Computed values

Formula; Case; Method; Remark; B 1s core-level binding energy (CLBE, from the surface's pre-adsorption vacuum level, aligned to one measured peak) [eV]
(101)-oriented α-cristobalite SiO2 with a single-silanol surface concentration of 4.9 × 10¹⁴ cm⁻²; "B atom (in BClH2N; bonded to N and Cl, and to O of the surface) of the adsorbed product of the step O-BCl2* + NH3 → O-BCl(NH2)* + HCl (earlier: BCl3 binds at O-H and loses Cl as HCl), adsorption density 0.61 nm⁻²"; r2SCAN ΔSCF on r2SCAN+rVV10 geometries; "its lab check passed, but had no case like this; the product may have lower forms"; 198.48